Calculations on BaW₆O₁₈ (P6mm, hexagonal) (ε_biax = -1.5% in the (0001) plane) with GGA-PBEsol yield a density of states within about 0.4 eV of the Fermi level of 0.151 states/eV per atom and a mean in-plane stress, positive in tension of -7.087 GPa.
Calculations on Ta3Ti2C5 (C2/m) with GGA-PBE yield a density of states within about 0.2 eV of the Fermi level of 0.310 states/eV per atom.